First-principles data

According to r2SCAN, Ar at the coincidence interface of Cu(111) with bcc Ta(110) (substituting on the most open Cu site, one solute atom per 0.78 nm², matched at 14:10 surface cells, rotated by 10.2°, Ta strained by 3.1% and -2.7%) (remark: not checked against measurements; an idealized interface, with no sites tried inside the Ta) has a segregation energy from a substitutional site in bulk Cu (negative if bound) of -0.03 eV. At the r2SCAN level, Ni at the Σ19 (331)[1-10] symmetric tilt grain boundary in fcc Cu (substituting for Cu 3.3 Å from the boundary plane, one solute atom per 1.11 nm²) (remark: this method missed its lab check) shows a segregation energy from a substitutional site in bulk Cu (negative if bound) of 0.03 eV. According to r2SCAN, selenium at the coincidence-lattice interface of copper (111) with the nitrogen-terminated (111) face of TiN (substituting on the most compressed Cu site, one solute atom per 0.66 nm², matched at 4:3 surface cells, rotated by 30°, TiN strained by -2.4% and -2.4%) (remark: not checked against measurements; an idealized interface, with no sites tried inside the TiN) has a segregation energy from a substitutional site in bulk Cu (negative if bound) of 0.21 eV. According to r2SCAN, W at the metal/ceramic-type coincidence boundary joining Cu(111) to the Si-terminated (111) face of 3C-SiC (substituting for Cu 0.8 Å from the interface plane, one solute atom per 0.72 nm², matched at 13:9 surface cells, rotated by 13.9°, SiC strained by -1.4% and -1.4%) (remark: not checked against measurements; an idealized interface, with no sites tried inside the SiC) has a segregation energy from a substitutional site in bulk Cu (negative if bound) of -0.82 eV. According to r2SCAN, Sc at the Cu(111)/α-Al₂O₃(0001) coincidence interface with Al-terminated α-Al₂O₃ (substituting on the most open Cu site, one solute atom per 0.72 nm², matched at 13:4 surface cells, rotated by 13.9°, Al2O3 strained by -4.2% and -4.2%) (remark: not checked against measurements; an idealized interface, with no sites tried inside the Al2O3; the cell's two interfaces act on each other across the thin layer; the solute relaxes over 1 Å off that site) has a segregation energy from a substitutional site in bulk Cu (negative if bound) of -2.35 eV. At the r2SCAN level, nickel at the coincidence-lattice interface between Cu(111) and the N-terminated (000-1) face of wurtzite-structure AlN (substituting for Cu 3.0 Å from the interface plane, one solute atom per 0.72 nm², matched at 13:9 surface cells, rotated by 13.9°, AlN strained by -2.2% and -2.2%) (remark: not checked against measurements; an idealized interface, with no sites tried inside the AlN; the cell's two interfaces act on each other across the thin layer) shows a segregation energy from a substitutional site in bulk Cu (negative if bound) of 0.06 eV. According to r²SCAN+rVV10, Mg at the Cu(111)/h-BN interface (coherent, 2 BN layers) (substituting on the most open Cu site, one solute atom per 0.66 nm², matched at 1:1 surface cells, rotated by 0°, BN strained by 0.7% and 0.7%) (remark: not checked against measurements; an idealized interface, with no sites tried inside the BN) has a segregation energy from a substitutional site in bulk Cu (negative if bound) of -0.53 eV. According to RPBE+D4, S at the coincidence interface of Cu(111) with two sheets of 2H-MoS2 (one solute atom per 1.04 nm², matched at 19:12 surface cells, rotated by 6.6°, MoS2 strained by -0.2% and -0.2%) (remark: not checked against measurements; an idealized interface, with no sites tried inside the MoS2) has a segregation energy from a substitutional site in bulk Cu (negative if bound) (most stable site) of -0.92 eV. At the r2SCAN level, Ga at the Cu(111)/β-Si₃N₄(0001) coincidence interface (substituting on the most open Cu site, one solute atom per 0.50 nm², matched at 9:1 surface cells, rotated by 0°, Si3N4 strained by -0.3% and -0.3%) (remark: not checked against measurements; an idealized interface, with no sites tried inside the Si3N4) shows a segregation energy from a substitutional site in bulk Cu (negative if bound) of -0.15 eV.